{"compound": "Ag3Sn6As", "space_group": "P21/m", "method": "r2SCAN", "E_f [eV atom⁻¹]": 0.04}
{"compound": "Ni4Pd4Cu", "space_group": "I4/mmm", "system": "u: 7.0, double counting: fixed, bands: r2scan, kelvin: 600", "method": "r²SCAN+DMFT at 600 K with U = 7 eV and a fixed double counting, paramagnetic", "Eg (DMFT, paramagnetic) [eV]": 0.0, "maximum persistent local magnetic moment along one axis in the paramagnetic state (DMFT) [μB]": 0.43, "maximum DMFT instantaneous local moment √⟨m_z²⟩ [μB]": 1.05}
{"compound": "YIr2In", "space_group": "Fm-3m", "method": "r2SCAN", "bulk modulus [GPa]": 166}
{"compound": "NdTiTe3", "space_group": "P21/m", "method": "r²SCAN+rVV10", "density [g/cm^3]": 6.57, "signed distance to the hull of all other phases (positive above) [meV/atom]": 93, "total DOS at the Fermi energy [per eV per atom]": 0.17}
{"compound": "Ti2MoFe6", "space_group": "R-3m", "method": "r2SCAN", "volume per atom [A^3/atom]": 13.2}
{"compound": "Fe8NiPt7", "space_group": "P4/mmm", "method": "r2SCAN", "anisotropy field μ0H_A (self-consistent r2SCAN) [T]": 14.6, "magnetic hardness parameter κ (self-consistent r2SCAN)": 2.18, "upper bound on the magnetic energy product calculated self-consistently with r²SCAN [kJ/m³]": 466, "r2SCAN saturation magnetization μ_0M_s [T]": 1.53}
{"compound": "CuAl2O4", "space_group": "I41/amd", "method": "r²SCAN+U", "density [g/cm^3]": 4.61, "expt.": "CuAl2O4 (spinel, Fd-3m): density = 4.625 g/cm³ (X-ray density)"}
{"compound": "Mn13Pd7Ga", "space_group": "C2", "method": "r2SCAN", "remark": "the magnetic order is undecided", "magnetic moment per atom [μB per atom]": 0.18}
{"compound": "KGaTe2", "space_group": "I-42d", "method": "r²SCANh", "computed smallest direct gap [eV]": 2.33, "computed band gap in the presence of spin-orbit coupling [eV]": 2.20, "density [g/cm^3]": 4.17, "signed distance to the hull of all other phases (positive above) [meV/atom]": 37}
{"compound": "GeV3OS4", "space_group": "P2/m", "method": "r²SCAN+rVV10", "remark": "the magnetic order is undecided", "magnetic moment per atom [μB per atom]": 0.34}
{"compound": "LuGaO", "space_group": "P21/c", "method": "r2SCAN", "E_f [eV atom⁻¹]": -2.30}
{"compound": "CrNi2Ir", "space_group": "I4/mmm", "method": "r2SCAN", "remark": "the magnetic order is undecided", "maximum local magnetic moment [μB]": 2.55, "magnetization [T]": 0.66, "absolute spin polarisation at the Fermi level [%]": 16, "FM stabilisation energy against the most favourable competing order [meV per magnetic atom]": 22}
{"compound": "BaAu2SnS4", "space_group": "Pban", "system": "start: r²SCAN", "method": "derived from DFT (r²SCAN)", "r²SCAN bandgap before the G₀W₀ correction [eV]": 1.91}
{"compound": "BaMnRuH6", "space_group": "P63mc", "method": "r2SCAN", "shear modulus G [GPa]": 22, "elastic modulus (E) [GPa]": 58}
{"compound": "SrSc2O4", "space_group": "P21/m", "method": "r2SCAN", "density [g/cm^3]": 3.98, "atomization energy per atom [eV atom⁻¹]": 6.64, "expt.": "SrSc2O4 (Pnma): density = 4.59 g/cm³"}
{"compound": "C2N2S", "space_group": "Pbca", "method": "HSE06+D3", "computed smallest direct gap [eV]": 5.45, "density [g/cm^3]": 1.32, "signed distance to the hull of all other phases (positive above) [meV/atom]": 718}